Calculated properties

## surface reaction HCl(ads) → Cl(ads) + H(ads) on Al-terminated Al₃Ti(110)
optB88-vdW//rev-vdW-DF2 results
remark: the same calculation in rev-vdW-DF2 missed its lab check
activation barrier relative to the adsorbed reactant: 0.19 eV
transition-state energy relative to the gas-phase reactant: -0.09 eV

## the gas-phase dissociative electron attachment e⁻ + Si(NEt2) → Si⁻ + NEt2
ωB97M-V//ωB97X-D3(BJ) results
remark: not checked against measurements
reaction threshold energy from thermochemistry at 0 K: 2.60 eV

## reaction AlCl₂(OH)⁺(g) → AlCl₂⁺(g) + OH(g)
ωB97M-V//ωB97X-D3(BJ) results
remark: not checked against measurements
fragmentation energy at 0 K: 1.99 eV

## Rh(CH2CHCH2)3 adsorbed on Rh(211)
RPBE//rev-vdW-DF2 results
remark: the same calculation in rev-vdW-DF2 missed its lab check on binding energies; some starts fell apart, so it may be short-lived
harmonic-oscillator adsorption free energy at 10 Pa, 200 °C: -0.42 eV
harmonic-oscillator adsorption free energy at 10 Pa, 300 °C: -0.13 eV
harmonic-oscillator adsorption free energy at 10 Pa, 400 °C: 0.16 eV

## the reaction CH3C(CH)C(CH2)CH3* → CH3C(C)C(CH2)CH3* + H* on Ru/Si-terminated CsCl-type RuSi(110)
rev-vdW-DF2 results
remark: this method missed its lab check
activation barrier relative to the adsorbed reactant: 0.61 eV

## N at the position of one O atom in amorphous HfO₂ between Ru(0001) electrodes, 1.4 Å from the outermost atomic plane of the electrode at interface 1, coordinated by 3 Hf and 1 Ru, 10.5×10¹³ cm⁻²
DFT (PBEsol) results
remark: one site in one model; the defect moves or rebonds away from this site
number of electrons the electrode gains from the defect, from Bader analysis: -0.14
Bader charge on N: -1.26 e

## α-quartz SiO2 (space group P3221), Cr on Si's site, charge +1, spin 1/2, about C2 symmetry, nucleus: Cr with 4 O at 1.67 to 1.68 Å, part of the defect and with the most spin
PBEsol on HSE06 geometries results
remark: transition-metal guests' couplings missed their lab check; the orbital term is left out, and may be large
isotropic component of the chromium-53 hyperfine tensor: 22.5 MHz
anisotropic hyperfine constant b of ⁵³Cr (A∥ = a + 2b): -23.7 MHz

## exchange equilibrium [HfF(OH)₅]^2- + HF <=> [HfF₂(OH)₄]^2- + H₂O in aqueous medium
PBE0-D3(BJ)/SMD//B3LYP-D4 with 12 explicit outer waters results
remark: not checked against measurements, and ωB97M-V/SMD's mean absolute error on binding constants is 1.8 log units
log_10 K (25 °C): 7.8

## low-density a-InGaZnO₄ (ρ = 5.24 g/cm³), O atom (bonded to 2 Ga and 1 Zn at 1.81 to 2.01 Å), non-defective cell, melt-quench realization 8
HSE06 on r2SCAN geometries results
remark: such values missed their lab check; a learned potential made the glass
nuclear quadrupole coupling constant C_Q of ¹⁷O: 5.12 MHz

## tetragonal WSi₂ (space group #139), N atoms randomly occupying interstitial sites, defect-to-lattice-site ratio 5.8:100, frozen ions, orientationally averaged
r2SCAN + Kubo-Greenwood on PBEsol geometries results
remark: not checked against measurements; the cells have too few levels near the Fermi level for a sure extrapolation; the true value may be far higher, owing to localization; the host has few or slow carriers, so it may be off severalfold
electrical resistivity in the T → 0 limit: 391 μΩ-cm
specific residual resistivity of the defects ρ0/c: 67 μΩ cm per % of sites

## W bicrystal (bcc) with C interstitial at its asymmetric Σ27 (1 4̄ 1)/(1̄1 4̄ 5) boundary, 35.4°, ML-potential energy ranking 1 of 77 (1 = lowest energy), solute loading 0.78 atoms per nm²
DFT (PBEsol) results
remark: not checked against measurements; the solute changed the boundary's structure
impurity segregation energy from the most stable site in the tungsten bulk (negative if the impurity is bound): -3.30 eV

## neutral Co atom interacting with a neutral La atom in vacuum, pair energy minus the sum of the isolated-atom energies, lowest state found
scalar-relativistic CCSD(T) results
remark: not checked against measurements
potential energy of interaction with the atoms 1 Å apart: 136.4 eV
potential energy of interaction with the atoms 1.1 Å apart: 80.11 eV
potential energy of interaction with the atoms 1.2 Å apart: 47.01 eV

## Mo(110) surface with a 1/2 ML (2×1) oxygen overlayer in threefold sites, surface Mo atom (bonded to O and 10 Mo, and to 2 N of the adsorbate; 1.1 Å below the adsorbate-free surface's top heavy atom) beside intact adsorbed benzotriazole, at a coverage of 0.89/nm²
r2SCAN+rVV10 results
Mo–O bond length: 2.07 Å
lower end of the Mo–Mo bond-length range: 2.63 Å
maximum Mo–Mo bond length: 3.17 Å
distance from Mo to the nearest N atom of the adsorbate: 2.30 Å
longest surface–adsorbate Mo–N bond: 2.65 Å

## amorphous Al2O3 with 7.2 OH per nm², reaction O-[C3H9Si]* + GaMe3 → O-GaMe2* + [C3H9Si]Me (GaMe3 = trimethylgallium) at a full inhibitor layer of (dimethylamino)trimethylsilane (bound by SiMe3(NMe2) + H* → SiC3H9* + C2H7N; 2.7 per nm²), 1.11 nm² cell
r2SCAN+rVV10 results
remark: not checked against measurements; one patch of a glass that a learned potential made; the slab has a lower form
apparent barrier (transition state vs. separated reactants): 1.18 eV
surface reaction barrier starting from the adsorbed state: 1.78 eV
ΔE, separated reactants → adsorbed products: -0.15 eV
overall energy change of reaction from isolated reactants to isolated products: 0.38 eV

## non-crystalline In–Ga–Zn oxide with [In]:[Ga]:[Zn] = 2:1:2, Zn atom (bonded to 4 O; 3.37 Å from the defect) at an O vacancy (charge +2; the missing O was bonded to 2 In and 1 Zn; nearest metals In at 2.1 Å, In at 2.4 Å, Zn at 2.7 Å, Ga at 3.1 Å and Zn at 3.4 Å)
DFT (r2SCAN) results
remark: such values missed their lab check; a learned potential made the glass
C_Q (e²qQ/h) of ⁶⁷Zn: -14.0 MHz
η (EFG): 0.63

## wurtzite GaN:Zn (18.8% of cation sites) with compensating N vacancies (6.25% of N sites), zero external stress, random alloy modelled by one Ga₃₉Zn₉N₄₅ SQS
DFT (PBEsol) results
remark: not checked against measurements; the gap is narrow, which makes responses unsure
electromechanical coupling coefficient k_t²: 2.0 %

## elementary step CH₃C(C)C(C)CH₂* + * → CH₂C(C)C(C)CH₂* + H* on Ru(101̄5)
harmonic transition-state theory on RPBE//rev-vdW-DF2 results
log10 of the forward rate constant in s⁻¹ at 200 °C: 3.3
log10 of the forward rate constant in s⁻¹ at 300 °C: 4.9
log10 of the forward rate constant in s⁻¹ at 400 °C: 6.1
log10(k_rev/s⁻¹) at 300 °C, per site at unit coverages: 4.8

## bulk SiGe (F-43m) in which 3.12% of the silicon sites are occupied by carbon (impurity density 7.3×10²⁰ cm⁻³), long-range-ordered alloy, regularly spaced neutral dopants, constrained to the pristine r2SCAN cell
DFT (r2SCAN) results
remark: not checked against measurements
average linear lattice strain if the cell were allowed to relax: -0.511 %
dopant lattice expansion coefficient β = (Δa/a)/N: -6.98 Å³
calculated Eg(strained) − Eg(unstrained) for the dopant-induced lattice strain alone: -0.024 eV

## the reactant complex of the gas-phase protolysis CuCl + HN(CH3)2 → Cu(N(CH3)2) + HCl, singlet
ωB97X-D3(BJ) results
r_H–Cl (bond formed during the reaction): 4.44 Å
MBO(H–Cl) for the bond formed during the reaction: 0.00

## gas-phase dissociative electron attachment e⁻ + Si(tBu)F3 → SiF3⁻ + tBu
r2SCAN-D4//ωB97X-D3(BJ) results
remark: not checked against measurements
reaction threshold energy from thermochemistry at 0 K: 1.37 eV

## pristine p(2×2)-reconstructed Si(100) with buckled dimers, O atom (in C6H15O3Si; bonded to C and Si, and to Si of the surface) of reacted Si(OEt)4 (split into C6H15O3Si (on Si) and C2H5O (on Si)), at a coverage of 0.85/nm²
PBEsol ΔSCF on r2SCAN+rVV10 geometries results
remark: its lab check passed, but had no case like this; other products may be lower
BE(O 1s) relative to E_vac of the surface prior to adsorption (single-line experimental calibration): 539.08 eV

## 4H-SiC(0001) slab whose top-layer Si atoms are each capped with a single H, etch step (*C)3SiH + H2O(g) → (*C)2SiH(OH) + *CH (H2O breaking the Si-C back bond), simulation cell of 0.98 nm²
rev-vdW-DF2//r2SCAN+rVV10 results
remark: not checked against measurements; on the hexagonally stacked one of this polytype's two terraces
reactant adsorption energy (negative if bound): -0.09 eV
reaction energy from separated reactants to product: 1.01 eV

## the gas-phase ion-pair formation e⁻ + tBuBr → tBu⁺ + Br⁻ + e⁻, parent molecule: tert-butyl bromide
PBE0-D3(BJ)//ωB97X-D3(BJ) results
remark: not checked against measurements
reaction threshold energy from thermochemistry at 0 K: 6.33 eV

## GaN (space group P6_3mc) doped with 9.2×10²⁰ cm⁻³ of Ge replacing 2.08% of the N atoms, periodic neutral impurities, r2SCAN lattice of the undoped host, spin-orbit coupling neglected
DFT (r2SCAN) results
remark: not checked against measurements; the valence band edge is ill-defined
calculated mean energy of the majority-spin Ge p level in the gap (above the valence band edge): 0.67 eV
calculated bottom of the majority-spin Ge p level in the gap (above the valence band edge): 0.55 eV
calculated top of the majority-spin Ge p level in the gap (above the valence band edge): 0.73 eV
occupied fraction of the majority-spin Ge p-derived defect level in the energy gap: 100 %
share on Ge of the majority-spin Ge p level in the gap: 28 %

## hydrogen-terminated silicon (100) (2×1, one hydrogen per dimer atom) compared to amorphous SiO₂ with 4.1 OH groups per square nanometer, initial uptake of HfCl4 after the inhibitor butylphosphonic acid (100 Pa; a full layer wherever it stays), under 10 Pa of precursor
transition-state theory on HSE06-D3(BJ)//r2SCAN+rVV10 (no better than guessing on published processes) results
remark: r2SCAN+rVV10 missed its lab check on sticking probabilities; first steps on ideal surfaces, not a film's selectivity; one patch of a glass that a learned potential made; the limits are for a further step that takes 1 s or no time; the slab has a lower form; this approach missed its lab check on selectivity; uptake on SiO2 may be too high
lower bound on log10 of the uptake rate on hydrogen-terminated silicon relative to SiO₂ at 150 °C: -16.5
lower bound on log10 of the uptake rate on hydrogen-terminated silicon relative to SiO₂ at 250 °C: -14.2
lower bound on log10 of the uptake rate on hydrogen-terminated silicon relative to SiO₂ at 350 °C: -12.6
log10 uptake rate ratio (H-terminated Si/SiO₂, 150 °C, upper bound): -10.7
log10 uptake rate ratio (H-terminated Si/SiO₂, 250 °C, upper bound): -9.5
log10 uptake rate ratio (H-terminated Si/SiO₂, 350 °C, upper bound): -8.7

## bulk GaAs (F-43m) in which 3.12% of the arsenic sites are occupied by silicon (impurity density 6.9×10²⁰ cm⁻³), periodic neutral impurities, r2SCAN lattice of the undoped host, spin-orbit coupling neglected
DFT (r2SCAN) results
remark: not checked against measurements
VBM shift upon doping, with host-core alignment: 0.098 eV
spectral weight retained by the valence band edge: 97 %
VBM weight on Si: 3.5 %
energy shift of the bottom of the conduction band on doping, with the cores of the host atoms lined up: 0.087 eV
retained spectral weight at the conduction band minimum (CBM): 94 %
Si contribution to the conduction band minimum: 0.6 %

## cubic CoSi (space group #198), unsupported 1.1-nm-thick nanosheet with (100) faces, made, 20 atomic layers thick, Co/Si termination on both sides, each cut 0.87 Å above the adjacent Co/Si layer, ordered H adsorption on the top side at a coverage of 5.2 atoms/nm²
PBEsol on rescaled r2SCAN geometries results
remark: not checked against measurements
E_ads per H atom (vs. ½ H₂, negative = exothermic, ZPE excluded): -0.29 eV

## (H₂)_i in amorphous In–Ga–Zn–O (In:Ga:Zn = 4:2:3)
HSE06 (relaxed in HSE06) results
remark: a learned potential made the glass; not checked against measurements
SD across sites bordering voids of the minimum one-step dissociation barrier of H₂ to M–H and OH (charge state 0): 0.09 eV
standard deviation of the lowest single-hop H₂ migration barrier over void-adjacent sites in charge state 0: 0.71 eV

## Al(CH₃)₂* + ScBr₃* → Al(CH₃)₂Br* + ScBr₂* on Al₃Sc(111) (Al/Sc termination)
r2SCAN+rVV10//rev-vdW-DF2 results
remark: the same calculation in rev-vdW-DF2 missed its lab check; the saddle is only one stage's, and another may be higher; a lower path, on which other bonds change too, may exist; DFT didn't follow the whole path
activation barrier with respect to the separately adsorbed reactants: 1.17 eV

## oxygen-deficient, yttrium-doped ZrO₂ in the polar Pca21 structure (compensating vacancies on 1.56% of O sites, dopants on 6.25% of cation sites and filling adjacent cation layers one by one along the c axis), free of stress, Zr₃₀Y₂O₆₃ per cell, coherent 180° polarization switching through the tetragonal (t) phase
DFT-LDA results
Psp (half the switching charge along c): 46.7 μC/cm2

## baddeleyite-type HfO₂, substitutional N impurity at the O site, at the O site with 3 Hf neighbors (average distance 2.08 Å), spin moment 0 μB in the +3 charge state and 1 μB in the +2 charge state, with the +2 charge state in a metastable structure
hybrid DFT (HSE06) results
remark: one charge is never the lowest (negative U); a lower electronic state was found; the carrier changes its orbital on the way; one vibration describes it poorly; the host also self-traps holes; such barriers missed their lab check, and real ones can be far lower
Eb,p (classical, CC diagram, q = +2 before capture): 0.10 eV

## Ir(111) (clean surface), Se atom (bonded to 3 Ir of the surface) of reacted H2Se (split into Se (on Ir) and 2 × H (on Ir)), at a coverage of 0.98/nm²
r2SCAN+rVV10 results
remark: other products may be lower
closest Se–Ir contact distance to the surface: 2.41 Å
maximum bond length r_max(Se–Ir_surf): 2.45 Å
height above the topmost non-hydrogen atom of the adsorbate-free surface: 1.9 Å